Relaxed structures from a DFT study of OH adsorbed on Ir(211) precovered with 1.6 acac per nm²

They can include metastable forms and reference structures, such as a clean host or a free molecule. Learned potentials proposed many of the starting structures, and made any amorphous part.

A slab (C15H22Ir120O7), relaxed in rev-vdW-DF2 with the first 60 atoms held:
164
Lattice="13.643 0 0 -2.7286 13.3674 0 0 0 27.5" pbc="T T F"
Ir 6.822 0 6
Ir -0.273 1.337 6
Ir 6.276 2.674 6
Ir -0.819 4.01 6
Ir 5.73 5.347 6
Ir -1.364 6.684 6
Ir 5.184 8.02 6
Ir -1.91 9.357 6
Ir 4.639 10.694 6
Ir -2.456 12.031 6
Ir 2.183 0.446 6.788
Ir 8.732 1.782 6.788
Ir 1.637 3.119 6.788
Ir 8.186 4.456 6.788
Ir 1.091 5.792 6.788
Ir 7.64 7.129 6.788
Ir 0.546 8.466 6.788
Ir 7.094 9.803 6.788
Ir 0 11.139 6.788
Ir 6.549 12.476 6.788
Ir 11.187 0.891 7.575
Ir 4.093 2.228 7.575
Ir 10.642 3.565 7.575
Ir 3.547 4.901 7.575
Ir 10.096 6.238 7.575
Ir 3.002 7.575 7.575
Ir 9.55 8.912 7.575
Ir 2.456 10.248 7.575
Ir 9.004 11.585 7.575
Ir 1.91 12.922 7.575
Ir 0 0 8.363
Ir 6.549 1.337 8.363
Ir -0.546 2.674 8.363
Ir 6.003 4.01 8.363
Ir -1.091 5.347 8.363
Ir 5.457 6.684 8.363
Ir -1.637 8.02 8.363
Ir 4.912 9.357 8.363
Ir -2.183 10.694 8.363
Ir 4.366 12.031 8.363
Ir 9.004 0.446 9.151
Ir 1.91 1.782 9.151
Ir 8.459 3.119 9.151
Ir 1.364 4.456 9.151
Ir 7.913 5.792 9.151
Ir 0.819 7.129 9.151
Ir 7.367 8.466 9.151
Ir 0.273 9.803 9.151
Ir 6.822 11.139 9.151
Ir -0.273 12.476 9.151
Ir 4.366 0.891 9.938
Ir 10.914 2.228 9.938
Ir 3.82 3.565 9.938
Ir 10.369 4.901 9.938
Ir 3.274 6.238 9.938
Ir 9.823 7.575 9.938
Ir 2.729 8.912 9.938
Ir 9.277 10.248 9.938
Ir 2.183 11.585 9.938
Ir 8.732 12.922 9.938
Ir 6.798 0.001 10.72
Ir 13.342 1.336 10.713
Ir 6.242 2.665 10.72
Ir 12.793 4.006 10.716
Ir 5.703 5.345 10.714
Ir 12.25 6.679 10.717
Ir 5.151 8.013 10.715
Ir 11.707 9.354 10.717
Ir 4.612 10.691 10.712
Ir 11.151 12.021 10.72
Ir 8.153 4.45 11.448
Ir 0.521 8.462 11.448
Ir 2.15 0.436 11.459
Ir 8.706 1.784 11.462
Ir 1.614 3.112 11.455
Ir 1.056 5.792 11.464
Ir 7.611 7.127 11.457
Ir 7.064 9.8 11.459
Ir -0.031 11.136 11.457
Ir 6.532 12.473 11.452
Ir 11.198 0.896 12.278
Ir 4.105 2.212 12.326
Ir 10.646 3.569 12.329
Ir 3.551 4.897 12.259
Ir 10.098 6.234 12.265
Ir 3.012 7.582 12.326
Ir 9.557 8.916 12.299
Ir 2.459 10.244 12.263
Ir 9.008 11.582 12.349
Ir 1.92 12.928 12.297
Ir 13.632 0.002 13.083
Ir 6.57 1.341 13.143
Ir -0.531 2.669 13.116
Ir 6.002 4.004 13.128
Ir -1.084 5.351 13.122
Ir 5.47 6.688 13.139
Ir -1.625 8.013 13.112
Ir 4.904 9.36 13.106
Ir 4.381 12.029 13.11
Ir -2.166 10.69 13.15
Ir 8.981 0.429 13.744
Ir 1.895 1.788 13.776
Ir 8.434 3.143 13.781
Ir 1.311 4.443 13.772
Ir 7.869 5.769 13.761
Ir 0.833 7.138 13.789
Ir 7.306 8.482 13.767
Ir 0.232 9.782 13.76
Ir 6.816 11.142 13.779
Ir -0.327 12.487 13.766
Ir 3.738 3.543 14.535
Ir 3.199 6.216 14.54
Ir 9.732 7.547 14.536
Ir 2.106 11.564 14.53
Ir 4.299 0.875 14.559
Ir 10.843 2.227 14.576
Ir 10.272 4.906 14.574
Ir 2.645 8.908 14.582
Ir 9.223 10.211 14.56
Ir 8.638 12.896 14.656
O 12.992 0.093 16.01
O 3.859 4.959 16.112
H 4.804 5.148 16.28
H -0.968 7.395 16.332
H 5.09 11.46 16.283
O 10.349 0.008 16.403
O 10.71 5.598 16.424
C 10.579 6.957 16.412
O 3.141 9.634 16.397
C 2.997 10.989 16.389
C 12.912 1.236 16.544
C 11.704 2.037 16.528
O 4.244 0.544 16.639
C 10.406 1.343 16.556
C 9.197 7.482 16.585
O 9.147 9.893 16.628
C 1.611 11.501 16.582
H 0.748 2.738 16.802
H 11.664 8.783 16.826
H 4.067 12.828 16.796
H 8.309 1.666 16.879
H 8.485 6.701 16.882
C 11.791 7.695 16.913
H 0.913 10.714 16.898
C 4.206 11.741 16.875
H 11.762 3.007 17.032
H 1.324 1.075 17.133
C 0.479 1.764 17.249
C 8.91 8.782 17.186
C 1.344 12.794 17.207
C 9.268 1.926 17.352
H 9.35 3.018 17.42
H 4.4 11.471 17.93
H 11.965 7.426 17.971
H 0.263 1.94 18.315
H 9.281 1.494 18.368
H 7.161 8.581 18.367
C 8.228 8.825 18.519
H -0.236 12.405 18.581
C 0.791 12.809 18.602
H 8.291 9.832 18.947
H 3.493 0.465 18.995
H 8.639 8.076 19.21
H 1.377 12.156 19.264

A slab (C15H22Ir120O7), relaxed in rev-vdW-DF2 with the first 60 atoms held:
164
Lattice="13.643 0 0 -2.7286 13.3674 0 0 0 27.5" pbc="T T F"
Ir 6.822 0 6
Ir -0.273 1.337 6
Ir 6.276 2.674 6
Ir -0.819 4.01 6
Ir 5.73 5.347 6
Ir -1.364 6.684 6
Ir 5.184 8.02 6
Ir -1.91 9.357 6
Ir 4.639 10.694 6
Ir -2.456 12.031 6
Ir 2.183 0.446 6.788
Ir 8.732 1.782 6.788
Ir 1.637 3.119 6.788
Ir 8.186 4.456 6.788
Ir 1.091 5.792 6.788
Ir 7.64 7.129 6.788
Ir 0.546 8.466 6.788
Ir 7.094 9.803 6.788
Ir 0 11.139 6.788
Ir 6.549 12.476 6.788
Ir 11.187 0.891 7.575
Ir 4.093 2.228 7.575
Ir 10.642 3.565 7.575
Ir 3.547 4.901 7.575
Ir 10.096 6.238 7.575
Ir 3.002 7.575 7.575
Ir 9.55 8.912 7.575
Ir 2.456 10.248 7.575
Ir 9.004 11.585 7.575
Ir 1.91 12.922 7.575
Ir 0 0 8.363
Ir 6.549 1.337 8.363
Ir -0.546 2.674 8.363
Ir 6.003 4.01 8.363
Ir -1.091 5.347 8.363
Ir 5.457 6.684 8.363
Ir -1.637 8.02 8.363
Ir 4.912 9.357 8.363
Ir -2.183 10.694 8.363
Ir 4.366 12.031 8.363
Ir 9.004 0.446 9.151
Ir 1.91 1.782 9.151
Ir 8.459 3.119 9.151
Ir 1.364 4.456 9.151
Ir 7.913 5.792 9.151
Ir 0.819 7.129 9.151
Ir 7.367 8.466 9.151
Ir 0.273 9.803 9.151
Ir 6.822 11.139 9.151
Ir -0.273 12.476 9.151
Ir 4.366 0.891 9.938
Ir 10.914 2.228 9.938
Ir 3.82 3.565 9.938
Ir 10.369 4.901 9.938
Ir 3.274 6.238 9.938
Ir 9.823 7.575 9.938
Ir 2.729 8.912 9.938
Ir 9.277 10.248 9.938
Ir 2.183 11.585 9.938
Ir 8.732 12.922 9.938
Ir 13.343 1.336 10.713
Ir 6.248 2.668 10.715
Ir 12.791 4.007 10.717
Ir 5.705 5.346 10.718
Ir 12.255 6.686 10.713
Ir 5.152 8.012 10.718
Ir 11.71 9.359 10.724
Ir 4.608 10.691 10.717
Ir 11.155 12.021 10.719
Ir 4.067 13.361 10.717
Ir 2.151 0.44 11.445
Ir 8.162 4.451 11.447
Ir 8.696 1.78 11.462
Ir 1.606 3.119 11.451
Ir 1.06 5.792 11.46
Ir 7.613 7.127 11.456
Ir 0.519 8.475 11.486
Ir 7.059 9.794 11.461
Ir -0.026 11.131 11.486
Ir 6.526 12.467 11.457
Ir 11.191 0.888 12.258
Ir 4.095 2.222 12.263
Ir 10.654 3.571 12.323
Ir 3.554 4.903 12.294
Ir 10.102 6.236 12.266
Ir 3.011 7.56 12.323
Ir 9.561 8.913 12.302
Ir 2.455 10.244 12.284
Ir 9.016 11.566 12.332
Ir 1.925 12.929 12.318
Ir 13.638 0.002 13.128
Ir 6.558 1.339 13.12
Ir -0.539 2.682 13.136
Ir 6.014 4 13.111
Ir -1.093 5.362 13.121
Ir 5.476 6.68 13.144
Ir -1.63 8.02 13.112
Ir 4.908 9.358 13.117
Ir -2.167 10.704 13.126
Ir 4.387 12.028 13.126
Ir 8.954 0.431 13.772
Ir 1.861 1.774 13.759
Ir 8.468 3.121 13.783
Ir 1.306 4.468 13.765
Ir 7.87 5.767 13.754
Ir 0.816 7.126 13.784
Ir 7.314 8.476 13.767
Ir 0.258 9.802 13.844
Ir 6.805 11.144 13.784
Ir -0.299 12.534 13.766
Ir 10.836 2.207 14.54
Ir 3.738 3.546 14.537
Ir 9.733 7.542 14.543
Ir 8.652 12.898 14.538
Ir 4.274 0.914 14.564
Ir 10.267 4.888 14.577
Ir 3.225 6.206 14.551
Ir 2.687 8.894 14.557
Ir 9.217 10.23 14.565
Ir 2.134 11.597 14.568
O -0.264 9.947 15.954
O 11.533 0.961 16.101
H 12.482 1.159 16.235
H 6.69 3.329 16.321
O 4.686 1.576 16.431
C 4.584 2.938 16.415
C 10.498 6.887 16.449
H -1.035 7.25 16.434
O 10.586 5.528 16.455
O 2.818 9.385 16.491
C 2.785 10.738 16.498
H 4.908 11.049 16.501
C 3.219 3.5 16.585
O 3.178 5.912 16.624
C 9.137 7.471 16.568
O 9.153 9.883 16.643
C 1.504 11.46 16.6
C 0.202 10.816 16.735
H 5.713 4.742 16.81
H 8.379 6.72 16.832
H 2.485 2.74 16.887
C 5.816 3.652 16.904
H 11.637 8.658 16.917
C 11.717 7.569 16.995
H 3.968 12.481 17.014
C 4.025 11.385 17.064
C 2.978 4.806 17.202
C 8.902 8.772 17.194
H 1.582 12.404 17.152
H -0.905 12.348 17.69
H -1.623 10.721 17.877
C -0.681 11.28 17.858
H 5.991 3.387 17.963
H 11.849 7.275 18.053
H 4.145 11.07 18.117
H 7.199 8.561 18.443
H 1.344 4.552 18.535
C 2.405 4.853 18.586
C 8.27 8.808 18.553
H -0.161 11.206 18.825
H 2.459 5.872 18.987
H 8.351 9.812 18.988
H 8.71 8.055 19.221
H 2.913 4.143 19.254

A slab (C15H22Ir120O7), relaxed in rev-vdW-DF2 with the first 60 atoms held:
164
Lattice="13.643 0 0 -2.7286 13.3674 0 0 0 27.5" pbc="T T F"
Ir 6.822 0 6
Ir -0.273 1.337 6
Ir 6.276 2.674 6
Ir -0.819 4.01 6
Ir 5.73 5.347 6
Ir -1.364 6.684 6
Ir 5.184 8.02 6
Ir -1.91 9.357 6
Ir 4.639 10.694 6
Ir -2.456 12.031 6
Ir 2.183 0.446 6.788
Ir 8.732 1.782 6.788
Ir 1.637 3.119 6.788
Ir 8.186 4.456 6.788
Ir 1.091 5.792 6.788
Ir 7.64 7.129 6.788
Ir 0.546 8.466 6.788
Ir 7.094 9.803 6.788
Ir 0 11.139 6.788
Ir 6.549 12.476 6.788
Ir 11.187 0.891 7.575
Ir 4.093 2.228 7.575
Ir 10.642 3.565 7.575
Ir 3.547 4.901 7.575
Ir 10.096 6.238 7.575
Ir 3.002 7.575 7.575
Ir 9.55 8.912 7.575
Ir 2.456 10.248 7.575
Ir 9.004 11.585 7.575
Ir 1.91 12.922 7.575
Ir 0 0 8.363
Ir 6.549 1.337 8.363
Ir -0.546 2.674 8.363
Ir 6.003 4.01 8.363
Ir -1.091 5.347 8.363
Ir 5.457 6.684 8.363
Ir -1.637 8.02 8.363
Ir 4.912 9.357 8.363
Ir -2.183 10.694 8.363
Ir 4.366 12.031 8.363
Ir 9.004 0.446 9.151
Ir 1.91 1.782 9.151
Ir 8.459 3.119 9.151
Ir 1.364 4.456 9.151
Ir 7.913 5.792 9.151
Ir 0.819 7.129 9.151
Ir 7.367 8.466 9.151
Ir 0.273 9.803 9.151
Ir 6.822 11.139 9.151
Ir -0.273 12.476 9.151
Ir 4.366 0.891 9.938
Ir 10.914 2.228 9.938
Ir 3.82 3.565 9.938
Ir 10.369 4.901 9.938
Ir 3.274 6.238 9.938
Ir 9.823 7.575 9.938
Ir 2.729 8.912 9.938
Ir 9.277 10.248 9.938
Ir 2.183 11.585 9.938
Ir 8.732 12.922 9.938
Ir 13.342 1.335 10.714
Ir 6.242 2.667 10.718
Ir 12.789 4.002 10.72
Ir 5.707 5.345 10.717
Ir 12.25 6.68 10.714
Ir 5.15 8.012 10.715
Ir 11.702 9.352 10.717
Ir 4.611 10.693 10.713
Ir 11.16 12.028 10.717
Ir 4.066 13.366 10.716
Ir 0.522 8.462 11.448
Ir 2.16 0.441 11.452
Ir 8.705 1.78 11.458
Ir 1.605 3.11 11.46
Ir 8.162 4.45 11.459
Ir 1.058 5.788 11.464
Ir 7.615 7.128 11.462
Ir 7.059 9.797 11.452
Ir -0.032 11.138 11.458
Ir 6.527 12.477 11.451
Ir 11.193 0.896 12.299
Ir 4.104 2.213 12.329
Ir 3.554 4.897 12.257
Ir 10.106 6.241 12.277
Ir 3.017 7.582 12.323
Ir 9.555 8.915 12.327
Ir 2.46 10.245 12.265
Ir 9.006 11.581 12.264
Ir 1.915 12.928 12.298
Ir 10.648 3.562 12.353
Ir 0 0.007 13.11
Ir 6.547 1.336 13.125
Ir -0.535 2.671 13.145
Ir 6.013 4.008 13.13
Ir -1.09 5.349 13.088
Ir 5.472 6.691 13.134
Ir -1.619 8.011 13.108
Ir 4.913 9.356 13.113
Ir -2.171 10.691 13.129
Ir 4.381 12.033 13.12
Ir 7.891 5.782 13.749
Ir 8.942 0.457 13.764
Ir 1.886 1.786 13.78
Ir 8.45 3.117 13.78
Ir 1.316 4.446 13.771
Ir 0.836 7.139 13.784
Ir 7.346 8.486 13.782
Ir 0.233 9.783 13.761
Ir 6.782 11.119 13.759
Ir -0.329 12.487 13.766
Ir 3.741 3.544 14.536
Ir 3.201 6.217 14.539
Ir 2.103 11.564 14.533
Ir 8.642 12.894 14.539
Ir 4.294 0.877 14.561
Ir 10.854 2.187 14.562
Ir 9.764 7.577 14.577
Ir 2.643 8.907 14.58
Ir 9.184 10.251 14.572
Ir 10.27 4.876 14.653
O 11.885 5.39 16.005
O 3.853 4.958 16.112
H 4.796 5.144 16.295
H 5.06 11.415 16.284
H -2.043 12.745 16.303
O 9.25 5.375 16.399
O 3.106 9.625 16.411
O 9.642 10.945 16.42
C 2.97 10.98 16.398
C 9.508 12.304 16.405
C 10.656 7.371 16.516
O 4.251 0.552 16.637
O 10.792 1.873 16.629
C 11.835 6.53 16.553
C 9.338 6.707 16.555
H -0.025 7.646 16.551
C 1.592 11.51 16.583
C 8.128 12.83 16.591
H 13.33 0.766 16.811
H 4.064 12.808 16.795
H 7.255 7.077 16.917
H 0.881 10.732 16.893
C 4.189 11.719 16.884
H 7.421 12.049 16.901
C 10.722 13.045 16.897
H 10.736 8.338 17.022
C 10.585 0.763 17.2
C 1.339 12.808 17.209
C -0.578 6.996 17.261
C 8.228 7.314 17.373
H 8.335 8.405 17.438
H 0.073 6.148 17.505
H 4.378 11.448 17.939
H 10.901 12.777 17.954
H -0.814 7.592 18.153
H 8.25 6.882 18.388
H 8.911 0.498 18.48
C 9.969 0.804 18.566
H -0.222 12.404 18.598
C 0.795 12.833 18.605
H 3.474 0.494 18.982
H 10.004 1.822 18.971
H 10.456 0.092 19.247
H 1.401 12.204 19.275

A slab (C15H22Ir120O7), relaxed in rev-vdW-DF2 with the first 60 atoms held:
164
Lattice="13.643 0 0 -2.7286 13.3674 0 0 0 27.5" pbc="T T F"
Ir 6.822 0 6
Ir -0.273 1.337 6
Ir 6.276 2.674 6
Ir -0.819 4.01 6
Ir 5.73 5.347 6
Ir -1.364 6.684 6
Ir 5.184 8.02 6
Ir -1.91 9.357 6
Ir 4.639 10.694 6
Ir -2.456 12.031 6
Ir 2.183 0.446 6.788
Ir 8.732 1.782 6.788
Ir 1.637 3.119 6.788
Ir 8.186 4.456 6.788
Ir 1.091 5.792 6.788
Ir 7.64 7.129 6.788
Ir 0.546 8.466 6.788
Ir 7.094 9.803 6.788
Ir 0 11.139 6.788
Ir 6.549 12.476 6.788
Ir 11.187 0.891 7.575
Ir 4.093 2.228 7.575
Ir 10.642 3.565 7.575
Ir 3.547 4.901 7.575
Ir 10.096 6.238 7.575
Ir 3.002 7.575 7.575
Ir 9.55 8.912 7.575
Ir 2.456 10.248 7.575
Ir 9.004 11.585 7.575
Ir 1.91 12.922 7.575
Ir 0 0 8.363
Ir 6.549 1.337 8.363
Ir -0.546 2.674 8.363
Ir 6.003 4.01 8.363
Ir -1.091 5.347 8.363
Ir 5.457 6.684 8.363
Ir -1.637 8.02 8.363
Ir 4.912 9.357 8.363
Ir -2.183 10.694 8.363
Ir 4.366 12.031 8.363
Ir 9.004 0.446 9.151
Ir 1.91 1.782 9.151
Ir 8.459 3.119 9.151
Ir 1.364 4.456 9.151
Ir 7.913 5.792 9.151
Ir 0.819 7.129 9.151
Ir 7.367 8.466 9.151
Ir 0.273 9.803 9.151
Ir 6.822 11.139 9.151
Ir -0.273 12.476 9.151
Ir 4.366 0.891 9.938
Ir 10.914 2.228 9.938
Ir 3.82 3.565 9.938
Ir 10.369 4.901 9.938
Ir 3.274 6.238 9.938
Ir 9.823 7.575 9.938
Ir 2.729 8.912 9.938
Ir 9.277 10.248 9.938
Ir 2.183 11.585 9.938
Ir 8.732 12.922 9.938
Ir 6.799 0.001 10.709
Ir 13.348 1.334 10.71
Ir 6.242 2.665 10.718
Ir 12.793 4.005 10.719
Ir 5.7 5.345 10.722
Ir 12.255 6.678 10.71
Ir 5.155 8.013 10.721
Ir 11.706 9.358 10.714
Ir 4.61 10.689 10.713
Ir 11.156 12.023 10.719
Ir 0.524 8.456 11.447
Ir -0.025 11.131 11.448
Ir 2.158 0.442 11.454
Ir 8.695 1.781 11.468
Ir 1.603 3.124 11.484
Ir 8.148 4.45 11.457
Ir 1.066 5.782 11.486
Ir 7.615 7.127 11.454
Ir 7.064 9.797 11.457
Ir 6.528 12.471 11.456
Ir 11.192 0.889 12.257
Ir 4.106 2.217 12.32
Ir 10.654 3.576 12.329
Ir 3.541 4.9 12.29
Ir 10.098 6.236 12.264
Ir 3.007 7.584 12.343
Ir 9.556 8.921 12.296
Ir 2.457 10.237 12.295
Ir 9.02 11.573 12.329
Ir 1.92 12.919 12.265
Ir 0.008 0.008 13.132
Ir 6.545 1.341 13.137
Ir -0.541 2.66 13.108
Ir 6.007 4.001 13.119
Ir -1.086 5.355 13.107
Ir 5.476 6.687 13.138
Ir 12.003 8.026 13.109
Ir 4.913 9.365 13.111
Ir -2.162 10.695 13.144
Ir 4.39 12.038 13.1
Ir -0.317 12.47 13.749
Ir 8.955 0.436 13.773
Ir 1.921 1.764 13.778
Ir 8.475 3.13 13.793
Ir 1.336 4.443 13.835
Ir 7.873 5.773 13.764
Ir 0.765 7.164 13.769
Ir 7.311 8.478 13.766
Ir 0.232 9.782 13.762
Ir 6.806 11.151 13.78
Ir 10.839 2.211 14.545
Ir 3.789 3.546 14.55
Ir 9.737 7.554 14.53
Ir 2.134 11.596 14.514
Ir 8.659 12.906 14.538
Ir 4.289 0.845 14.592
Ir 10.294 4.901 14.587
Ir 3.192 6.224 14.589
Ir 2.69 8.929 14.578
Ir 9.211 10.235 14.56
O 0.799 4.412 15.915
O 11.535 0.966 16.101
H 12.481 1.165 16.256
H -0.937 7.538 16.289
O 10.812 5.66 16.392
C 10.629 7.011 16.386
H 5.439 10.764 16.355
O 4.276 0.22 16.512
O 3.907 3.989 16.491
C 3.82 5.34 16.531
H 5.122 9.014 16.498
C 2.938 11.644 16.484
C 1.602 12.218 16.547
H 3.766 12.359 16.542
H 5.918 5.774 16.572
C 2.499 5.989 16.586
C 9.231 7.487 16.584
O 9.119 9.896 16.632
C 3.343 10.24 16.563
O 2.514 9.226 16.665
C 1.289 5.176 16.778
H 11.646 8.881 16.788
C 4.806 10.007 16.843
H -0.511 11.904 16.76
H 8.555 6.682 16.901
C 11.814 7.799 16.879
H 0.496 10.467 17.146
C 5.018 6 17.163
H 2.493 6.927 17.154
H 4.885 7.086 17.227
C 8.923 8.779 17.191
C 0.429 11.56 17.218
H 12.003 7.546 17.938
H 4.96 10.084 17.936
H -0.417 4.839 18.032
C 0.609 5.219 18.112
H 5.157 5.585 18.178
H 0.423 11.856 18.282
H 0.615 6.241 18.516
H 7.275 8.369 18.475
C 8.291 8.794 18.551
H 1.182 4.587 18.812
H 8.221 9.82 18.932
H 8.849 8.158 19.254

A slab (C15H21Ir120O6), relaxed in rev-vdW-DF2 with the first 60 atoms held:
162
Lattice="13.643 0 0 -2.7286 13.3674 0 0 0 27.5" pbc="T T F"
Ir 6.822 0 6
Ir -0.273 1.337 6
Ir 6.276 2.674 6
Ir -0.819 4.01 6
Ir 5.73 5.347 6
Ir -1.364 6.684 6
Ir 5.184 8.02 6
Ir -1.91 9.357 6
Ir 4.639 10.694 6
Ir -2.456 12.031 6
Ir 2.183 0.446 6.788
Ir 8.732 1.782 6.788
Ir 1.637 3.119 6.788
Ir 8.186 4.456 6.788
Ir 1.091 5.792 6.788
Ir 7.64 7.129 6.788
Ir 0.546 8.466 6.788
Ir 7.094 9.803 6.788
Ir 0 11.139 6.788
Ir 6.549 12.476 6.788
Ir 11.187 0.891 7.575
Ir 4.093 2.228 7.575
Ir 10.642 3.565 7.575
Ir 3.547 4.901 7.575
Ir 10.096 6.238 7.575
Ir 3.002 7.575 7.575
Ir 9.55 8.912 7.575
Ir 2.456 10.248 7.575
Ir 9.004 11.585 7.575
Ir 1.91 12.922 7.575
Ir 0 0 8.363
Ir 6.549 1.337 8.363
Ir -0.546 2.674 8.363
Ir 6.003 4.01 8.363
Ir -1.091 5.347 8.363
Ir 5.457 6.684 8.363
Ir -1.637 8.02 8.363
Ir 4.912 9.357 8.363
Ir -2.183 10.694 8.363
Ir 4.366 12.031 8.363
Ir 9.004 0.446 9.151
Ir 1.91 1.782 9.151
Ir 8.459 3.119 9.151
Ir 1.364 4.456 9.151
Ir 7.913 5.792 9.151
Ir 0.819 7.129 9.151
Ir 7.367 8.466 9.151
Ir 0.273 9.803 9.151
Ir 6.822 11.139 9.151
Ir -0.273 12.476 9.151
Ir 4.366 0.891 9.938
Ir 10.914 2.228 9.938
Ir 3.82 3.565 9.938
Ir 10.369 4.901 9.938
Ir 3.274 6.238 9.938
Ir 9.823 7.575 9.938
Ir 2.729 8.912 9.938
Ir 9.277 10.248 9.938
Ir 2.183 11.585 9.938
Ir 8.732 12.922 9.938
Ir 6.798 0.001 10.71
Ir 13.346 1.333 10.713
Ir 6.241 2.665 10.718
Ir 12.798 4.001 10.721
Ir 5.698 5.346 10.722
Ir 12.257 6.678 10.71
Ir 5.154 8.011 10.721
Ir 11.707 9.358 10.714
Ir 4.61 10.689 10.713
Ir 11.157 12.028 10.722
Ir 0.525 8.456 11.448
Ir -0.027 11.132 11.447
Ir 2.159 0.442 11.451
Ir 8.693 1.78 11.467
Ir 1.606 3.124 11.483
Ir 8.144 4.449 11.458
Ir 1.068 5.782 11.485
Ir 7.614 7.127 11.453
Ir 7.06 9.795 11.458
Ir 6.525 12.47 11.455
Ir 11.195 0.889 12.26
Ir 4.105 2.217 12.321
Ir 10.646 3.6 12.299
Ir 3.541 4.9 12.292
Ir 10.096 6.241 12.261
Ir 3.006 7.584 12.345
Ir 9.555 8.913 12.296
Ir 2.455 10.237 12.296
Ir 9.022 11.549 12.303
Ir 1.919 12.919 12.265
Ir 0 0.008 13.147
Ir 6.544 1.338 13.131
Ir 13.096 2.659 13.12
Ir 6.004 4.003 13.12
Ir -1.091 5.352 13.108
Ir 5.477 6.687 13.139
Ir 12.001 8.025 13.111
Ir 4.909 9.362 13.111
Ir -2.169 10.695 13.145
Ir 4.387 12.041 13.096
Ir -0.322 12.469 13.748
Ir 8.982 0.442 13.78
Ir 1.914 1.763 13.774
Ir 8.472 3.133 13.794
Ir 1.332 4.445 13.834
Ir 7.875 5.77 13.765
Ir 0.763 7.163 13.77
Ir 7.31 8.481 13.768
Ir 0.23 9.783 13.761
Ir 6.806 11.146 13.78
Ir 10.828 2.179 14.507
Ir 9.734 7.552 14.53
Ir 2.131 11.596 14.515
Ir 8.629 12.931 14.503
Ir 4.281 0.845 14.592
Ir 3.785 3.545 14.55
Ir 10.302 4.887 14.589
Ir 3.191 6.223 14.589
Ir 2.687 8.929 14.579
Ir 9.209 10.245 14.56
O 0.793 4.416 15.908
H -0.94 7.527 16.292
H 5.435 10.759 16.348
O 10.803 5.656 16.391
C 10.624 7.008 16.385
O 4.282 0.224 16.511
O 3.908 3.987 16.49
C 3.82 5.337 16.532
H 5.115 9.011 16.499
C 2.936 11.645 16.484
C 1.602 12.222 16.547
H 3.766 12.358 16.541
H 5.918 5.774 16.572
C 2.498 5.985 16.586
C 9.227 7.488 16.584
O 9.12 9.899 16.63
C 3.339 10.239 16.562
O 2.508 9.226 16.665
C 1.288 5.17 16.776
H 11.646 8.875 16.789
C 4.802 10.005 16.841
H -0.513 11.923 16.764
H 8.548 6.685 16.901
C 11.81 7.792 16.88
H 0.485 10.477 17.143
C 5.017 5.997 17.165
H 2.491 6.922 17.155
H 4.883 7.084 17.232
C 8.921 8.781 17.189
C 0.425 11.57 17.218
H 11.995 7.538 17.939
H 4.957 10.086 17.933
H -0.407 4.805 18.035
C 0.613 5.201 18.112
H 5.158 5.581 18.178
H 0.422 11.863 18.282
H 0.607 6.223 18.518
H 7.255 8.407 18.457
C 8.283 8.798 18.546
H 1.198 4.576 18.809
H 8.241 9.82 18.94
H 8.815 8.135 19.244
